DFT results

In experiments on unstrained CaF2 (Fm-3m), the thermal conductivity is 9.71 W/(m K) (298 K). DFT-PBEsol predicts that α-CaF₂ (+3.38% [001]/[110] shear strain) has a lowest optical phonon frequency at Γ (imaginary shown as negative) of 232.7 cm^-1, an average lattice thermal conductivity at 300 K of 8.172 W/(m K) and a directionally averaged lattice thermal conductivity at 300 K without isotope scattering of 8.207 W/(m K).
rVV10 gives monoclinic AsCl₄Sb₃Te₄ in Cm ((001) in-plane biaxial strain of -1%) a lowest optical phonon frequency at Γ (imaginary shown as negative) of 37.88 cm^-1.